Computed values

Crystal & Space group & System & Method & Remark & Result \\
\hline
a free-standing (011) film of 8 cation layers cut from polar orthorhombic (Pca21) HfO2 & - & polar axis c, with 1 × (O²⁻ added on the positive face and O²⁻ taken off on the negative face) per 37 Å² cell & r²SCAN+rVV10 & not checked against measurements; it may have no barrier to the lower form; only metastable & effective coordination number in cation layer 7 (counted from the polarization's positive face) 6.3; effective coordination number in cation layer 8 (counted from the polarization's positive face) 4.8 \\
gaseous RuCp(CO)⁻ & - & triplet, anion of: carbonyl(cyclopentadienyl)ruthenium & PBE0-D3(BJ)//ωB97X-D3(BJ) & the singlet is spin-contaminated, so the true gap is probably about twice this & electronic energy of the singlet relative to the triplet 0.16 eV \\
α-cristobalite SiO$_2$(101) with 4.9 × 10¹⁴ F atoms per cm² & - & ligand transfer F* + HI → I* + HF, which hands I to a top Si atom (originally bonded to 3 O and 1 F), periodic surface cell, 1.63 nm² in area & r²SCAN+rVV10 & - & zero-point correction to the activation barrier (from the adsorbed state) -0.01 eV; zero-point correction to the transition-state energy (relative to the separated reactants) 0.01 eV; zero-point correction to the adsorption energy before reaction 0.02 eV; zero-point correction to the reaction energy (from the separated reactants to the separated products) 0.04 eV \\
additional zinc atom in the amorphous In$_2$O$_3$ matrix & - & in charge state +2, mean value across supercells & PBEsol on r²SCAN geometries & not checked against measurements; a learned potential made the glass; a lower path may be missing & barrier to migrate 10 Å from its lowest site 1.87 eV \\
Sb substituting for Cu at the Σ5 (210)[001] symmetric tilt grain boundary in fcc Cu & - & one Sb atom per 0.14 nm² of boundary, pulled along its normal at 0 K with the lateral lattice held, 30-site bicrystal 3.6 Å across at its narrowest with boundaries 12 Å apart, strain counted from the clean bicrystal's length, tension positive & r2SCAN & - & normal stress (at 0% strain) -11.4 GPa; normal stress (at 3% strain) -4.2 GPa; normal stress (at 6% strain) 1.8 GPa; normal stress (at 9% strain) 6.4 GPa; normal stress (at 12% strain) 9.4 GPa; normal stress (at 15% strain) 11.7 GPa \\
gas-phase reaction BBr3 → BBr2 + Br & - & - & a collision-limit estimate on PBE0-D3(BJ) & not checked against measurements & log10 of an upper bound on the high-pressure rate constant in s⁻¹ (200 °C) -27.5; log10 of an upper bound on the high-pressure rate constant in s⁻¹ (300 °C) -19.7; log10 of an upper bound on the high-pressure rate constant in s⁻¹ (400 °C) -14.3 \\
Σ65 (11 3 0)[001] symmetric tilt grain boundary in bcc Mo & - & - & LAK + Landauer transport & the same calculation in r2SCAN missed its lab check & specific resistance 0.625 fΩ m²; mean electron reflection probability 42.7 %; Landauer conductance per area 0.6820 ×10¹⁵ S/m² \\
Si(100)(2×1)-H, one H atop each dimer atom & - & etch step (*Si)2(*SiH)SnF + HF(g) + H2O(g) → (*Si)(*SiH)SnF2 + *SiH + H2O(g) (HF breaking the Sn-Si back bond, with H2O as the proton's relay; Sn in place of the reacting Si atom), periodic surface cell, 1.18 nm² in area & RPBE//r²SCAN+rVV10 & not checked against measurements & co-adsorption energy of both molecules before reaction (negative if bound) -0.47 eV; reaction energy (from the separated reactants to the separated products) 0.27 eV; reaction energy (from the separated reactants to the adsorbed products, before desorption) 0.24 eV; desorption energy of the gaseous product 0.03 eV \\
the gas-phase reaction Ge(NH2)2 → Ge(NH2) + NH2 & - & - & ωB97M-V//PBE0-D3(BJ) & not checked against measurements & bond dissociation enthalpy at 298 K 354.2 kJ/mol; Gibbs energy of reaction at 298 K and 1 bar 309 kJ/mol; Gibbs energy of reaction at 500 K and 1 bar 278 kJ/mol; Gibbs energy of reaction at 700 K and 1 bar 249 kJ/mol \\
antipolar orthorhombic (Pbca) HfO$_2$ doped with 3.12 cat.% Ba, charge-compensated by oxygen vacancies on 1.56% of the O sites & - & in-plane lattice fixed to the polar phase's (111) plane at -3% biaxial strain, most stable orientation of this phase, one Hf$_{31}$BaO$_{63}$ special quasirandom structure & LDA & not checked against measurements & shortest edge of the pseudocubic cell 4.908 Å; middle edge of the pseudocubic cell 4.985 Å; longest edge of the pseudocubic cell 5.137 Å \\
amorphous In-Ga-Zn oxide (In:Ga:Zn = 3:1:2) & - & Ga atom (bonded to 4 O; 2.81 Å from the defect) at an O vacancy holding one H (charge +1; as H on metal; the missing O was bonded to 2 In, 1 Ga and 1 Zn; nearest metals Zn at 1.8 Å, In at 2.0 Å, In at 2.1 Å, Ga at 2.8 Å and Ga at 3.5 Å) & r2SCAN & not checked against measurements; a learned potential made the glass; without the cell's charged background, about 0.2 eV higher per unit of positive charge; with the core hole its sign may differ & initial-state Ga 1s binding-energy shift (relative to its element's mean in the defect-free film) 0.23 eV; initial-state Ga 1s binding-energy shift (relative to the same atom without the defect) 0.11 eV \\
gaseous MoCpMe2⁻ & - & triplet, anion of: (cyclopentadienyl)dimethylmolybdenum & ωB97X-D3(BJ) & a ground state's spin is unsure & Hirshfeld spin population on each methyl ligand 0.07 \\
solid Mg2(thd)2(dmamp)2 & - & P$\bar{1}$ molecular crystal with 1 formula unit in the primitive unit cell & rev-vdW-DF2 & - & mean Mg-O bond length 1.993 Å; mean Mg-N bond length 2.254 Å; mean bridged Mg-Mg distance 3.040 Å; shortest intermolecular H-H contact 2.25 Å; shortest intermolecular C-C contact 3.43 Å; shortest intermolecular C-H contact 2.91 Å \\
fluorite-type CoSi2 & Fm-3m & H migration by the interstitial mechanism, path: the lowest for long-range travel & RPBE & not checked against measurements & migration barrier 0.21 eV; migration volume (positive if pressure raises the barrier) 1.3 Å³; slope of the migration barrier with tensile biaxial strain in the (001) plane (minimum over orientations) -75 meV/%; slope of the migration barrier with tensile biaxial strain in the (001) plane (maximum over orientations) 118 meV/%; slope of the migration barrier with tensile strain under uniaxial stress along [100] (minimum over orientations) -82 meV/%; slope of the migration barrier with tensile strain under uniaxial stress along [100] (maximum over orientations) 36 meV/% \\
Al on Ga's site with added H near the interface of amorphous SiO2 on amorphous InGaZnO4 (model 2) & - & 4.1 Å into the amorphous InGaZnO4 from interface 1 & r2SCAN & one site in one model; shallow levels aren't counted & stable charge across the gap of amorphous InGaZnO4 1 e \\
gaseous MnCp & - & name: (cyclopentadienyl)manganese & binary-encounter-Bethe (BEB) theory on Hartree-Fock orbitals with an ωB97M-V threshold & not checked against measurements; Hartree-Fock's electronic state may differ from DFT's & peak total electron-impact ionization cross section 14.4 Å²; electron energy at the peak of the ionization cross section 70 eV \\
the gas-phase dissociative ionization e⁻ + SeCl → Se⁺ + Cl + 2 e⁻ & - & - & ωB97M-V//ωB97X-D3(BJ) & not checked against measurements & thermochemical threshold energy at 0 K 12.43 eV \\
CH$_3$CCHC/Ru(10$\bar{1}$1) & - & - & r²SCAN+rVV10//rev-vdW-DF2 & the same calculation in rev-vdW-DF2 missed its lab check & formation energy (against CH4(g) and H2(g)) 2.85 eV \\
the aqueous cleavage of the Si-O bond of Si(CH2NH2)(OH)2-OSiH3 (a cluster model of a low-k film or a silane's monolayer) by HF & - & 3 further explicit waters, etchant at 1 mol/L, associative path & ωB97M-V/SMD//B3LYP-D4 & this method missed its lab check & Gibbs energy barrier at 25 °C (largest rise from the reactants or any minimum reached first) 47.4 kJ/mol; log10 of the Eyring rate per bond in s⁻¹ (25 °C, 1 mol/L of etchant) 4.5 \\
gaseous SnClI2 & - & name: chlorodiiodotin & B2GP-PLYP-D3(BJ)//ωB97X-D3(BJ) & not checked against measurements & vertical ionization energy 8.52 eV; adiabatic ionization energy 7.93 eV; adiabatic electron affinity 3.94 eV \\
ZrMoGe & Pnma & r2SCAN structure, axes b < a < c & HSE06 + Boltzmann transport with a constant relaxation time & the same calculation in r2SCAN missed its lab check on Hall coefficients for a constant mean free path; a component's sign depends on the scattering that is assumed & ordinary weak-field Hall coefficient at 295 K (negative if electron-like) (field along a) 0.299 ×10⁻¹⁰ m³/C; ordinary weak-field Hall coefficient at 295 K (negative if electron-like) (field along b) -7.49 ×10⁻¹⁰ m³/C; ordinary weak-field Hall coefficient at 295 K (negative if electron-like) (field along c) 2.89 ×10⁻¹⁰ m³/C; ordinary weak-field Hall coefficient at 295 K (negative if electron-like) (averaged over directions) -1.44 ×10⁻¹⁰ m³/C \\
amorphous In-Ga oxide (In:Ga = 3:1) & - & mean spectrum of 32 random O atoms, defect-free, 1 eV broadening, energy scale calibrated to ZnO's measured peak & r²SCAN with a full core hole & such values missed their lab check; a learned potential made the glass & onset of the O K-edge absorption (where the cross-section reaches 0.25 Mb) 531.78 eV; centroid of the O K-edge absorption (over 528 to 548 eV) 538.34 eV; peak energy of the O K-edge absorption (1st of 2 peaks) 533.7 eV; peak energy of the O K-edge absorption (2nd of 2 peaks) 537.9 eV \\
Al/F co-doped ZrO$_2$ (antipolar o-phase, Pbca, 3.12% Al on cation sites, 1.56% F on anion sites) & - & zero stress, one Zr$_{31}$AlO$_{63}$F special quasirandom structure (SQS) & r²SCAN+rVV10 & - & effective coordination number of Al 4.8; mean bond length of Al 1.930 Å; effective coordination number of Zr 6.8; mean bond length of Zr 2.148 Å; effective coordination number of O 3.4; mean bond length of O 2.138 Å \\
gas-phase oxidative-addition pathway from RhCl(PF3) + H2 to RhH2Cl(PF3) & - & - & ωB97X-D3(BJ) & - & Hirshfeld charge on the Rh in the first reactant 0.35 e; H-H distance (reacting bond in the second reactant) 0.76 Å; H-H Mayer bond order (reacting bond in the second reactant) 1.00 \\
In-Ga-Zn oxide (amorphous, 2:1:2 metal atomic ratio) & - & O atom (neighbours Ga at 1.79 Å (which has 4 O), In at 2.10 Å (5 O), In at 2.10 Å (5 O); 2.12 Å from the defect) at an O vacancy (charge +1; the missing O was bonded to 2 In, 1 Ga and 1 Zn; nearest metals Zn at 1.9 Å, In at 2.2 Å, Ga at 2.4 Å, In at 2.6 Å and Zn at 3.1 Å) & r2SCAN & a learned potential made the glass; it may ionize in a larger cell; this form is never the stable one in HSE06 & net s spin on the atom (in its PAW sphere) 0.005 electrons; net p spin on the atom (in its PAW sphere) 0.030 electrons \\
free-standing 1T-SnSe$_2$ monolayer with Ga at the Sn site & - & - & rev-vdW-DF2 & a carrier spreads over the cell; one charge is never the lowest in HSE06 (negative U); such values missed their lab check & transition level above valence band (0/-1) 0.36 eV; transition level below conduction band (0/-1) 0.35 eV; transition level relative to the vacuum level (0/-1) -5.81 eV \\
V_O at the 180° (010) domain wall in orthorhombic Pca2_1 Hf$_{0.5}$Zr$_{0.5}$O$_2$ & - & with the tetragonal pattern reversed and the polar layers in register, which is locally Pbca, cations ordered in planes that alternate along c, at +1% biaxial strain across the polar axis, charge +2, defect at (0.25, 0.75, 0.25) of the non-polar parent's cell, 3-fold O site, one defect per 53 Å² of wall, wall moving with oxygen crossing the cation plane & PBEsol on r²SCAN+rVV10 geometries & not checked against measurements & barrier for the same area of wall without the defect 0.762 eV \\
second transition state in the aqueous oxidation of the Si-Ge bond of Si(OSiH3)2(GeH3)-GeH3 (a cluster model of SiGe under its native oxide) by HO2⁻ & - & 3 further explicit waters, etchant at 1 mol/L, multistep oxidation; at this point: Ge-O forms, Si-Ge breaks and O-O breaks & ωB97M-V/SMD//B3LYP-D4 & - & Si-Ge Wiberg bond order (bond to the leaving group) 0.61; intrinsic atomic orbital charge on the central Si 1.30 e; intrinsic atomic orbital charge on the leaving Ge 0.06 e \\
gas-phase dissociative ionization e⁻ + Zr(CH2tBu)Cl3 → ZrCl3 + CH2tBu⁺ (rearranged) + 2 e⁻ & - & - & B2GP-PLYP-D3(BJ)//ωB97X-D3(BJ) & not checked against measurements & thermochemical threshold energy at 0 K 9.41 eV \\
BeO & P63mc & I2 stacking fault on (0001), under 3% tensile strain along the plane's normal, counting the work against that constant stress, repeated every 50 Å & r2SCAN & not checked against measurements & theoretical band gap without the fault 8.162 eV \\
an O vacancy holding one H in amorphous In-Zn oxide (In:Zn = 1:5) & - & mean over sites, Fermi level at the conduction band minimum, against ½O2 and ½H2 & HISS & a learned potential made the glass; not checked against measurements; some of its traps are shallow in r2SCAN, and may ionise in a larger cell & formation energy (charge -1) 4.53 eV \\
otherwise clean germanium (001)-(2×1) surface & - & reaction PH2* → PH* + H* (decomposition of an adsorbed fragment; the group's H moves to a surface Ge atom that is two bonds from its site, and its P atom bonds to a surface Ge atom that is two bonds from its site) at the two atoms of one dimer (Ge-PH2 and Ge-H), slab model with a 2.56 nm² lateral cell & r²SCAN+rVV10 & not checked against measurements; a bare dimer is flat rather than buckled in some state & reaction energy 0.43 eV; reaction energy (to the product, at the best site found) 0.00 eV \\